- BaGeSi₃O₉ in #188, ion: Cu, by: interstitial, directions: 1: PBEsol (on a learned potential's structures, which DFT didn't relax again where its forces were small, with any size correction from that potential's own relaxations) Em(Cu_i) 1.36 eV